## zirconium tribromide (ZrBr3) (space group P6_3/mcm), neutral Zr vacancy, 24-atom cell, Zr-rich
LDA results
remark: doubtful: it includes the strain energy of another functional's geometry
formation enthalpy: 1.7 eV

## Ge2SSe (space group Pm), isolated sheet, 1 layer
LDA results
CBM depth below vacuum: 3.7 eV

## β-germanium nitride (space group P6_3/m), C dopant on a N site (site 2 of 2), 1 in 16
PBE+D3(BJ) results
total magnetic moment per cell: 0.999 μ_B
maximum spin magnetic moment on a single atom: 0.381 μ_B

## alpha-tin monosulfide(010) surface, 4.0 Å film
HSE06 results
ionisation energy: 5.5 eV
experiment: SnS (Pnma): ionisation energy = 4.71 eV (single crystal, 300 K, XPS)